Simulation summary

Task: estimate the HSE06-D3(BJ)//r2SCAN+rVV10 with a ωB97M-V cluster correction result for the etch step (*O)3Si(OH) + HF(g) + HF(g) → (*O)2SiF(OH) + *OH + HF(g) (HF breaking the Si-O back bond, with a second HF as the proton's relay) on a-SiO2 slab carrying 1.4 free OH per nm² of surface (at the Si atom initially coordinated to four O atoms at 1.62, 1.64, 1.64 and 1.66 Å, breaking the 1.66 Å bond, 1.45 nm² supercell) (remark: not checked against measurements; one patch of a glass that a learned potential made; one site of one small amorphous model; the surface is metastable, as it has a lower form).
Answer: total adsorption energy of the two co-adsorbed reactants (negative for exothermic adsorption) -1.20 eV

Task: estimate the HSE06 hybrid DFT result for an interstitial H atom (H_{i}) in cubic indium phosphide (space group F-43m) (defect charge of -1) (remark: rough, as an atom is too loosely held to be harmonic; rough, as it relaxed to another structure than r2SCAN's; that move may be an artifact of one k-point).
Answer: H–In stretching force constant for the nearest In atom 1.9 eV/Å², H–In stretching force constant for the 2nd to 3rd nearest In atoms -0.7 eV/Å², spring constant along the line from hydrogen to the 4th closest indium atom -0.7 eV/Å², H–P bond-stretching stiffness for each of the 2 P atoms closest to H 1.3 eV/Å², H–P stretching force constant for the 3rd nearest P atom 1.3 eV/Å² and spring constant along the line from hydrogen to the 4th closest phosphorus atom 0.8 eV/Å²

Q: What does r2SCAN+rVV10//rev-vdW-DF2 give for an adlayer of N(CH3)2 on Al/Co-terminated CoAl(110) (0.91 nm² cell) (remark: not checked against measurements; the surface itself rearranges; at best metastable in rev-vdW-DF2; a forced packing, past saturation; lies above a mixture of thinner and denser layers in rev-vdW-DF2; the energy of spin polarization is rev-vdW-DF2's; the slab's lower magnetic state isn't used)?
A: The mean formation energy per adsorbate at 7.7 per nm², referenced to CH4(g), NH3(g) and H2(g) is 3.36 eV.

Q: What does ωB97M-V//PBE0-D3(BJ) give for the gas-phase reaction MoO2Cl2(PMe3) → MoO2Cl2 + PMe3 (remark: this method missed its lab check)?
A: The bond dissociation enthalpy at 298 K is 96.0 kJ/mol, the reaction free energy at 298 K and 1 bar is 47 kJ/mol, the reaction free energy at 500 K and 1 bar is 12 kJ/mol and the reaction free energy at 700 K and 1 bar is -23 kJ/mol.